Formula & Case & Functional & Remark & Infrared intensity per cell for polarization perpendicular to the surface [km/mol] \\
\hline
β-Si3N4(0001) with 6.0 NH2 and 6.0 NH per nm² & band of the wag of NH2 bonded to Hf (mixed with the torsion of NH2 bonded to Hf; the higher in wavenumber of 2 such; one mode per cell) at the reacting site after the step N-Hf(NH2)(NMe2)2* + NH3 → N-Hf(NH2)2(NMe2)* + HNMe2 (earlier: Hf(NMe2)4 binds at N-H and loses NMe2 as HNMe2, then NH3 replaces the grafted group's NMe2 with NH2, releasing HNMe2), 1.5 nm² cell & r2SCAN+rVV10 & not checked against measurements; the product may have lower forms & 15 \\
hydroxylated m-ZrO₂(1̄11) with 4.5 bridging OH/nm² & band of the Hf-Cl stretch of Cl bonded to Hf (mixed with the antisymmetric Zr-O stretch of O bonded to Hf and two Zr; one mode per cell) at the reacting site after the step O-H* + HfCl4 → O-HfCl3* + HCl, simulation cell of 1.3 nm² & rev-vdW-DF2 & not checked against measurements; the product may have lower forms; less sure, as it couples to atoms that were held & 9.9 \\
α-cristobalite SiO₂(101) with a single-silanol density of 4.9 nm⁻² & band of the O-H stretch of hydrogen-bonded OH bonded to Si (2 modes per cell) at the reacting site before the step Hf-O-H* + SiH(NMe2)3 → Hf-O-SiH(NMe2)2* + HNMe2 (earlier: HfCl4 binds at O-H and loses Cl as HCl, then H2O replaces the grafted group's Cl with OH, releasing HCl (three times)), simulation cell of 1.6 nm² & GGA-PBEsol & not checked against measurements & 530 \\
Ru(0001), with a quarter layer of O in hcp hollows (2×2) & band of the symmetric Ti-O stretch of O bonded to three Ru and Ti (mixed with the Ru-O stretch of O bonded to three Ru and Ti; one mode per cell) at the reacting site after the step TiCl4 → TiCl3* + Cl*, 1.0 nm² cell & rev-vdW-DF2 & not checked against measurements; the product may have lower forms & 59 \\